Simulation summary

Ag16Al15BSe8S24 (space group #1) by r2SCANh => net magnetization 0.00 μB per atom
AuCdSb (space group #216) by r2SCAN meta-GGA => net magnetization 0.00 μB per atom
AuSeO3 (space group P-1) by HSE06 hybrid DFT => formation energy per atom -0.40 eV per atom
Sc5SbSe5 (space group #12) by r2SCAN+rVV10 => volume 22.7 Å^3/atom
Zr3SnO8 (space group #1) by r2SCAN meta-GGA => volume 11.9 Å^3/atom
Lu5Te7 (space group #12) by r2SCAN meta-GGA => theoretical density 8.02 g cm⁻³, energy relative to the most stable decomposition products 66 meV per atom, E_coh per atom 4.59 eV per atom, Fermi-level density of states 0.25 per eV per atom
Pd3Pt2 (space group #139), (001) surface plane by r2SCAN meta-GGA => vacuum work function 5.05 eV
Ti2GaO (space group P63/mmc), (21-30) surface by r2SCAN meta-GGA => surface energy per unit area 1.63 J/m²